Calculations on the (10-12) surface plane of 312 MAX phase Hf3SnC2 with r2SCAN yield a surface energy of 2.06 J/m2.

Calculations on the (112) surface plane of Pd5GaP (P4/mmm) with r2SCAN yield a surface energy of 1.41 J/m2.

Calculations on NaAgAl2Se4 (I-4) with r2SCAN yield a density of 4.09 g/cm³, an energy above competing phases of 9 meV/atom and a cohesive energy of 3.64 eV/atom.

Calculations on InAsSe3 (Cmc21) with G₀W₀@r²SCAN (with r²SCAN's spin-orbit coupling added) yield a calculated least direct gap by G0W0 with spin-orbit coupling of 1.67 eV and a calculated excess of the least direct gap over the band gap by G0W0 with spin-orbit coupling of 0.46 eV.

With the study of adsorption in HSE06+D4 (starting from r²SCAN's structures), we obtain for the (001) surface of ZnMoO4 (P2/c) (slab: large) an adsorption energy of CO by HSE06+D4 of -0.67 eV.

With r2SCAN, we obtain for RuZn6 (Fm-3m) a volume of 14.9 Å³/atom.

With r2SCAN, we obtain for the (11-1) surface of CaAu6 (C2/c) a surface energy of 0.93 J/m2.

With r2SCAN, we obtain for Ba3Pt2Sb3 (P-62m) a density of 7.24 g/cm³, an energy above competing phases of 51 meV/atom, a cohesive energy of 4.22 eV/atom and a states at Fermi level of 0.66 per eV per atom.

Calculations on Ca2Ga2GeO7 (Cmm2) with r2SCAN yield a net magnetic moment of 0.00 μB/atom.

Calculations on a Si-for-As substitution in MgIn2SnAs4 (I-42m) with the study of a defect (r²SCAN+rVV10, against HSE06's band edges) yield a defect's formation energy in mid-gap, under the growth that favours it of 1.69 eV.

With r2SCAN, we obtain for the (112) surface plane of Mn3Co4Ga (I4/mmm) a surface energy of 2.14 J/m2.

With r2SCAN, we obtain for Er3InS6 (Pnnm) a bulk modulus of 89 GPa.

With r²SCAN+rVV10, we obtain for CdI2-type VI2 a largest atomic moment of 2.63 μB, a magnetisation of 0.00 T and a lead of parallel spins over the best other order of -7 meV per magnetic atom.

Calculations on the (110) surface plane of ZnBeO2 (I-42d) with r²SCAN+rVV10 yield a semilocal electron affinity of 3.33 eV and a semilocal ionisation energy of 6.66 eV.

Calculations on Sc5Pt2Sb (I4/mcm) with PBEsol yield a net magnetic moment of 0.00 μB/atom.

Calculations on Ag16Al16Te7Se24S (C2) with HSEsol yield a net magnetic moment of 0.00 μB/atom.

With r2SCAN, we obtain for the (1-10) surface plane of Li3Cu8 (P-1) (remark: on (1−10), O next to Cu and Li, H to Cu) an energy of H2O's fragments side by side in r2SCAN of -1.77 eV.

Calculations on the (210) surface of Ba2LaPaO6 (Fm-3m) with r2SCAN yield an ionization energy of 3.82 eV.

With HSE06, we obtain for C2H4O2SeS (Pc) a calculated least direct gap of 4.43 eV and a calculated band gap with spin-orbit coupling of 4.19 eV.

Calculations on NaCd2In6 (P4_2/mnm) with r²SCAN+rVV10 yield an elongation of the equilibrium shape of 1.04, a flatness of the equilibrium shape of 1, a share of the equilibrium shape on its main form of face of 47 %, a mean surface energy of the equilibrium shape of 0.51 J/m², a formation energy of a 5 nm particle of 0.059 eV per atom and a sphericity of the equilibrium shape of 0.95.

With r²SCAN+rVV10, we obtain for La7Ru3 (Pnma) a net magnetic moment of 0.00 μB/atom.

Calculations on the (013) surface plane of Nd3Te2 (Pnma) with r2SCAN yield a surface energy of 0.69 J/m2.

With r2SCAN, we obtain for Ta5Pt (C2/m) a shear modulus of 82 GPa and a Young's modulus of 220 GPa.

Calculations on graphitic ZnO with r²SCAN+rVV10 yield a formation energy of -1.61 eV/atom. As measured, ZnO (zincite, P63mc) has a formation enthalpy of -1.805 eV/atom (298 K).